W2CrMoO12 (space group Pmm2) by PET-MAD-S 1.6 (machine-learned potential) (remark: doubtful: the cell and its end members may not have kept one structure) => alloy formation enthalpy from the Pmma parent compounds WMoO6 and WCrO6 17.20 meV/atom